TaW₆Cu (P4/mmm, no. 123)
functional: HSE12s
volume: 16 A^3/atom